Ag3Al5 [P4mm], Pb substituting for Al (site 5 of 5), 1 in 20
functional: MACE-MPA-0 (machine-learned potential)
substitutional energy: 1.22 eV

La₃FeAu(010) slab [C2/m], 3.8 Å thick film
functional: HISS
remark: doubtful: it includes the strain energy of another functional's geometry
surface energy σ: 1.00 J/m2

CsTl₂NbTe₄(001) slab [I4̄2m], 9.0 Å thick film
functional: HSE06
computed VBM–CBM gap: 2.48 eV

CaLaPdAu [F4̄3m]
functional: GGA-PBEsol
DOS near EF (about ±0.2 eV): 0.599 states/eV per atom
average vF: 5.653 10⁵ m/s
Hill shear modulus: 23.79 GPa
modulus of elasticity (Hill average): 64.21 GPa
single-crystal elastic constant C11: 103.0 GPa
single-crystal elastic constant C12: 55.44 GPa

Cd6Zn4Se2Te5S3 [Pm]
functional: r²SCAN
remark: doubtful: it includes the strain energy of another functional's geometry
formation energy from the elements: -0.64 eV/atom

LaTe₂S [Cmcm], ultrathin sheet, 1-layer
functional: HSE06+D3(BJ)
computed VBM–CBM gap: 0.00 eV

Sc2PtSn, (110) film, about 9 Å thick (on the ordered crystal's own axes)
functional: GGA-PBEsol
DOS near EF (about ±0.2 eV): 0.440 states/eV per atom

Zr2CoRh2Ni3 [F222]
functional: PET-OMat-S (machine-learned potential)
Hill shear modulus: 84.35 GPa
modulus of elasticity (Hill average): 218.5 GPa
max. Γ phonon freq. (computed cell): 245.5 cm⁻¹
mixing energy relative to Zr₂Rh₃Ni₃ and Zr₂Co₃Ni₃ in the Pmmm structure: 4.170 meV per atom
νH: 0.295
polycrystalline longitudinal sound velocity: 5.594 km/s

HfTaNb(112̄0) slab [P3m1], 4.7 Å thick film
functional: HSE06
remark: doubtful: it includes the strain energy of another functional's geometry
surface energy σ: 2.14 J/m2

Pd₂P(111) slab [Fm3̄m], 19.6 Å thick film
functional: r2SCAN+D3(BJ)-ATM
work function φ: 4.35 eV

InAl₃As₂Sb₂ [P4̄m2]
functional: HSE06
computed maximum gap around the Fermi energy: 1.566 eV
computed gap between the highest occupied and lowest unoccupied levels: 1.566 eV

Ba₃Ga₄Si₂ [C2/m], neutral vacancy on the gallium sublattice (V(Ga)) (next to 1 Ga and 2 Si), 27-atom simulation cell
functional: BEEF-vdW
DOS near EF (about ±0.4 eV): 0.521 states/eV per atom

Bi2TeSe2 [Cm]
functional: r2SCAN+rVV10
remark: doubtful: it includes the strain energy of another functional's geometry
formation energy from the elements: -0.36 eV/atom
measured: Bi2TeSe2 (R-3m): formation enthalpy = -128 kJ/mol

Co₃CuAl₄ [P4/mmm]
functional: MACE-MPA-0 (machine-learned potential)
single-crystal elastic constant C44: 118.0 GPa
νH: 0.280
polycrystalline longitudinal sound velocity: 6.918 km/s
transverse acoustic velocity vT in polycrystalline form: 3.823 km/s
Debye temperature from elastic constants: 555.3 K

MgSnSi₂O₆ [R3], ultrathin sheet, 3 monolayers
functional: r2SCAN-L
computed VBM–CBM gap: 1.86 eV

HCoO2 [R-3m], (10-10) surface, 5.8 Å film
functional: PET-MAD-S 1.6 (machine-learned potential)
surface energy σ: 2.76 J/m2